DFT results

r²SCAN+rVV10 run on H2S adsorbed on low-cristobalite SiO2(101) with a surface NH2 density of 4.9 nm⁻², molecular adsorption, coverage 0.61 nm⁻² (remark: the surface is metastable, as it has a lower form) finished: min. d(H···N), H-bond with the adsorbed molecule's S-H as the donor = 2.23 angstrom, largest change in d(S–H) from the free to the adsorbed molecule = 0.017 angstrom